Q: What does PBEsol give for HfTi4C5 (I4/mmm, no. 139)?
A: The volume is 10 Å3/atom.